First-principles data

Crystal & Theory & Remark & Minimum Al-Al bond length between adsorbate and surface [Å] & d(Al_ads–Zr_surf), shortest [Å] & d(C_ads–Al_surf), shortest [Å] & d(I_ads–Al_surf), shortest [Å] & Maximum Al–C bond distance in the adsorbate [Å] & Aluminum–iodine bond length in the adsorbate [Å] \\
\hline
Al(CH$_{3}$)$_{2}$I adsorbed on Al-terminated D023-ZrAl$_{3}$(110) & rev-vdW-DF2 & some starts fell apart, so it may be short-lived & 2.67 & 2.93 & 2.15 & 2.80 & 2.27 & 2.84 \\